Simulation summary

compound; symmetry; system; theory; result
BiSbSeTe2; -; 2D sheet, +1.5% uniaxial strain along the shortest lattice vector; PBE; E_vac − E_CBM 4.48 eV
LiPbV2F9; C2/c; -; r2SCAN; net spin moment 0.00 μ_B/atom